{"compound": "InGaSeTe", "space_group": "R3m", "system": "sheet, 2 layers", "method": "HSE06@PBE", "calculated min. direct gap [eV]": 0.823}
{"compound": "Al2GaIn2N5", "space_group": "R3m, rhombohedral", "system": "In-site Mg (site 2 of 2), 1-in-6 replacement", "method": "PBE", "remark": "doubtful", "total magnetization of the cell [μ_B]": 0.000, "highest spin moment of any atom [μ_B]": 0.000}
{"compound": "cadmium dibromide (CdBr2)", "system": "Cd-site Ga in a sheet, 1-in-12 replacement", "method": "HSE06", "IP [eV]": 5.9}
{"compound": "anhydrite (anhydrous calcium sulfate)", "system": "(001) slab, t_film = 3.5 Å", "method": "HSE06", "calculated bandgap energy [eV]": 6.4}
{"compound": "MoS2Se2W", "space_group": "P3m1, trigonal", "system": "W-site Sc, 1-in-4 replacement", "method": "GFN1-xTB (tight binding)", "remark": "doubtful: it relaxed to a cell whose proportions differ from the given one's by over 8%", "calculated energy of the lowest unoccupied state relative to the highest occupied state [eV]": 0.000}
{"compound": "CaNi2Ge2", "space_group": "I4/mmm", "system": "(100) surface, 6.1 Å film", "method": "PBE", "calculated bandgap energy [eV]": 0.0}
{"compound": "GeO4Si", "space_group": "Cc, monoclinic", "system": "Si-site Al, doped with 16.7% aluminum", "method": "PBE", "cell length a [Å]": 11.70, "lattice parameter b [Å]": 8.559, "c-axis lattice parameter [Å]": 5.207, "average nearest-neighbor distance at the 4-coordinate dopant site [Å]": 1.751, "change in cell volume per atom [%]": 2.540}
{"compound": "CdGa4MgO8", "space_group": "F-43m, cubic", "method": "LDA", "ΘD (elastic) [K]": 505.0}
{"compound": "Ge5Si4C3", "space_group": "Cm", "method": "PBE", "E_f [eV/atom]": 0.3}
{"compound": "GeN4SiSn", "space_group": "P21/m, monoclinic", "method": "WC", "remark": "doubtful: it includes the strain energy of another functional's geometry", "E_f [eV/atom]": -0.3}
{"compound": "spinel CdIn2O4", "space_group": "Fd-3m", "system": "neutral Cd vacancy, 28-atom cell", "method": "PBEsol", "total magnetization of the cell [μ_B]": 2, "highest spin moment of any atom [μ_B]": 0.267}
{"compound": "C2NbTa", "space_group": "P-6m2, hexagonal", "system": "(11-20) slab, t_film = 6.0 Å", "method": "SevenNet-0 (machine-learned potential)", "surface energy γ [J m-2]": 2.4}
{"compound": "TaNb3Se8", "space_group": "P2/m", "system": "neutral Se vacancy (site 3 of 4), 24-atom cell", "method": "WC", "DOS within ~0.4 eV of EF [states/eV per atom]": 0.645}
{"compound": "SSeW", "space_group": "R3m, rhombohedral", "method": "PET-OMAD-S+D3(BJ) (machine-learned potential)", "mean atomic volume [Å3/atom]": 18}
{"compound": "TaW", "space_group": "Cmmm", "method": "MACE-MPA-0 (machine-learned potential)", "E_f [eV/atom]": -0.1}
{"compound": "L10 FeNi", "system": "(110) slab, t_film = 8.9 Å", "method": "PBE", "magnetic moment [μB per atom]": 1.7}